Simulation summary

bare ruthenium(0001), reaction Ta(NMe2)5 → C10H29N5Ta* + H* (by C-H scission; Ta(NMe2)5 = pentakis(dimethylamido)tantalum) at a full inhibitor layer of acetic acid (bound by AcOH → C2H3O2* + ½ H2; 7.6 per nm²), A = 1.57 nm² per cell
functional: optB88-vdW//r²SCAN+rVV10
remark: not checked against measurements; from a constrained structure, not a true saddle; the inhibitors move aside, over an unknown barrier
transition-state energy (relative to the separated reactants): 4.33 eV
activation barrier (from the adsorbed state): 5.17 eV
shift of the transition-state energy by the inhibitor (inhibited less uninhibited surface, each at its best site): 5.64 eV

amorphous SiO2 with 4.1 OH per nm², reaction O-H* + HfCl4 → O-HfCl3* + HCl at a full inhibitor layer of CF3COOH (bound by CF3COOH + OH* → C2O2F3* + H2O; 3.4 per nm²), 1.45 nm² cell
functional: HSE06-D3(BJ)//r²SCAN+rVV10
remark: not checked against measurements; one patch of a glass that a learned potential made; the slab has a lower form
transition-state energy (relative to the separated reactants): 0.83 eV
activation barrier (from the adsorbed state): 1.48 eV
shift of the transition-state energy by the inhibitor (inhibited less uninhibited surface, each at its best site): 1.56 eV
reaction energy (from the separated reactants to the adsorbed products): 0.79 eV
reaction energy (from the separated reactants to the separated products): 0.65 eV

amorphous Al2O3 with 7.2 OH per nm², reaction [C2H3O2]* + MoOCl4 → Cl* + [C2H3O2]MoOCl3* at a full inhibitor layer of acetic acid (bound by AcOH + OH* → C2H3O2* + H2O; 5.4 per nm²), 1.11 nm² cell
functional: r²SCAN+rVV10
remark: not checked against measurements; an unconfirmed saddle; one patch of a glass that a learned potential made; other bonds change too; the reference layer relaxed to a lower form; the slab has a lower form
transition-state energy (relative to the separated reactants): 1.08 eV
activation barrier (from the adsorbed state): 2.10 eV

bare Mo(110), reaction [C2H5O]* + Ru(tmm)(CO)3 → [C2H5O]Ru(tmm)(CO)2* + CO (Ru(tmm)(CO)3 = tricarbonyl(trimethylenemethane)ruthenium) at a full inhibitor layer of ethanol (bound by EtOH → C2H5O* + ½ H2; 5.9 per nm²), less one molecule per cell,, 1.54 nm² cell
functional: optB88-vdW//r²SCAN+rVV10
remark: not checked against measurements; a lower path may exist; from a constrained structure, not a true saddle; the reference layer relaxed to a lower form; the top may be a constrained point on the way into the layer
transition-state energy (relative to the separated reactants): 0.65 eV

a-HfO2 slab with 6.7 surface OH per nm², reaction O-H* + Hf(NEtMe)4 → O-Hf(NEtMe)3* + HNEtMe (Hf(NEtMe)4 = tetrakis(ethylmethylamido)hafnium) at a full inhibitor layer of butanethiol (bound by BuSH + OH* → C4H9S* + H2O; 3.3 per nm²), A = 1.19 nm² per cell
functional: ωB97M-V//r²SCAN+rVV10
remark: not checked against measurements; from a constrained structure, not a true saddle; one patch of a glass that a learned potential made
transition-state energy (relative to the separated reactants): 0.55 eV
activation barrier (from the adsorbed state): 1.54 eV
shift of the transition-state energy by the inhibitor (inhibited less uninhibited surface, each at its best site): 2.80 eV

amorphous Si46N32C26H28 (SiCN:H, [H] = 21 at.%), reaction Si-H + NH3 → Si-NH2 + H2 of one molecule with one Si-H bond, Si–H 1.48 Å, one bond taken as typical, target Si bearing 1 H, 1 N and 2 C, outgoing H linked to 1 Si
functional: r²SCAN+rVV10
remark: barely checked against measurements; the glass is a bond-switching model; this glass's gap and easiest reactions may be those of defects; probably about 0.2 eV too low, to judge by coupled cluster on molecules
transition-state energy (relative to the free gas and the empty glass): 1.91 eV
activation barrier (from the molecule's lowest state beside the bond): 2.31 eV

amorphous Si3N4 with 4.3 NH2 and 4.3 NH per nm², reaction N-H* + MoCl5 → N-MoCl4* + HCl at a full inhibitor layer of CF3C2H4SH (bound by CF3C2H4SH + NH2* → C3H4SF3* + NH3; 3.4 per nm²), less one molecule per cell,, 1.16 nm² cell
functional: r²SCAN+rVV10
remark: not checked against measurements; from a constrained structure, not a true saddle; its edge-sharing tetrahedra may be unusually reactive; one patch of a glass that a learned potential made; the reference layer relaxed to a lower form; the slab has a lower form
transition-state energy (relative to the separated reactants): -0.19 eV
activation barrier (from the adsorbed state): 0.90 eV
shift of the transition-state energy by the inhibitor (inhibited less uninhibited surface, each at its best site): 0.81 eV

a-TiO2 slab with 4.1 surface OH per nm², reaction O-H* + MoO2Cl2 → O-MoO2Cl* + HCl at a full inhibitor layer of (dimethylamino)trimethylsilane (bound by SiMe3(NMe2) + H* → SiC3H9* + C2H7N; 3.4 per nm²), less one molecule per cell,, A = 1.46 nm² per cell
functional: ωB97M-V//r²SCAN+rVV10
remark: not checked against measurements; one patch of a glass that a learned potential made
transition-state energy (relative to the separated reactants): -0.12 eV
activation barrier (from the adsorbed state): 0.78 eV
shift of the transition-state energy by the inhibitor (inhibited less uninhibited surface, each at its best site): 0.66 eV
reaction energy (from the separated reactants to the adsorbed products): -0.61 eV
reaction energy (from the separated reactants to the separated products): -0.41 eV

amorphous SiO2 containing one OH for every six silicon atoms (simulated as Si36O75H6), reaction Si-O + NH3 → Si-NH2 + H-O of one molecule with one Si-O bond, lowest located in a site search for this bond type
functional: PBE0-D3(BJ) on r²SCAN+rVV10 geometries
remark: barely checked against measurements; the glass is a bond-switching model; probably about 0.2 eV too low, to judge by coupled cluster on molecules
transition-state energy (relative to the free gas and the empty glass): 0.24 eV

bare copper(111), reaction HfCp(NMe2)3 → C11H22HfN3* + H* (by C-H scission; HfCp(NMe2)3 = (cyclopentadienyl)tris(dimethylamido)hafnium), A = 0.88 nm² per cell
functional: optB88-vdW//r²SCAN+rVV10
remark: r2SCAN+rVV10 missed its lab check on barriers
transition-state energy (relative to the separated reactants): -0.53 eV

bare tungsten(110), reaction [C2H3O2]* + HfCl4 → Cl* + [C2H3O2]HfCl3* at a full inhibitor layer of acetic acid (bound by AcOH → C2H3O2* + ½ H2; 7.4 per nm²), less one molecule per cell,, A = 1.48 nm² per cell
functional: r²SCAN+rVV10
remark: not checked against measurements
transition-state energy (relative to the separated reactants): 0.61 eV
activation barrier (from the adsorbed state): 0.98 eV
reaction energy (from the separated reactants to the adsorbed products): 0.35 eV

hydroxylated m-ZrO2(-111) with 4.5 bridging OH/nm², reaction [C4H8O]H* + Ru(EtCp)2 → [C4H8O]Ru(EtCp)* + EtCpH (Ru(EtCp)2 = bis(ethylcyclopentadienyl)ruthenium) at a full inhibitor layer of butanal (bound by butanal + H* → C4H9O*; 3.0 per nm²), less one molecule per cell,, A = 1.33 nm² per cell
functional: optB88-vdW//r²SCAN+rVV10
remark: not checked against measurements; an unconfirmed saddle
transition-state energy (relative to the separated reactants): 1.32 eV
activation barrier (from the adsorbed state): 2.67 eV

a-SiBCN containing 8 at.% H (Si28B24N54C8H10 cell), reaction B-C + HF → B-F + H-C of one molecule with one B-C bond, lowest located in a site search for this bond type
functional: PBE0-D3(BJ) on r²SCAN+rVV10 geometries
remark: barely checked against measurements; the glass is a bond-switching model; this glass's gap and easiest reactions may be those of defects; probably about 0.2 eV too low, to judge by coupled cluster on molecules; the molecule may have easier ways to react
transition-state energy (relative to the free gas and the empty glass): 0.22 eV

hydrogenated silicon-rich silicon nitride (SRN, a-SiN:H, H atomic fraction 13%) represented by Si52N56H16, reaction Si-Si + H2O → Si-OH + H-Si of one molecule with one Si-Si bond, representative site, bond length 2.5 Å, first shell of attacked Si: 3 N + 1 Si, first shell of leaving Si: 3 N + 1 Si at 81°, 109°, 133° to the bond
functional: PBE0-D3(BJ) on r²SCAN+rVV10 geometries
remark: barely checked against measurements; the glass is a bond-switching model; probably about 0.2 eV too low, to judge by coupled cluster on molecules; the attacked bond doesn't fully break
transition-state energy (relative to the free gas and the empty glass): 1.52 eV
activation barrier (from the molecule's lowest state beside the bond): 2.22 eV

non-crystalline MgAl2O4, reaction Al-O + H2O → Al-OH + H-O of one molecule with one Al-O bond, lowest located in a site search for this bond type
functional: r²SCAN on r²SCAN+rVV10 geometries
remark: barely checked against measurements; a learned potential made the glass; probably about 0.2 eV too low, to judge by coupled cluster on molecules; the search is unsure in glasses with a metal; the molecule may have easier ways to react
transition-state energy (relative to the free gas and the empty glass): 0.08 eV

amorphous Ta2O5 with 4.7 OH per nm², reaction O-H* + MoCl5 → O-MoCl4* + HCl at a full inhibitor layer of (dimethylamino)trimethylsilane (bound by SiMe3(NMe2) + H* → SiC3H9* + C2H7N; 3.9 per nm²), 1.27 nm² cell
functional: optB88-vdW//r²SCAN+rVV10
remark: not checked against measurements; a surface atom is drawn up, over an unknown barrier; from a constrained structure, not a true saddle; one patch of a glass that a learned potential made; the slab has a lower form
transition-state energy (relative to the separated reactants): 3.46 eV
activation barrier (from the adsorbed state): 4.16 eV
shift of the transition-state energy by the inhibitor (inhibited less uninhibited surface, each at its best site): 5.56 eV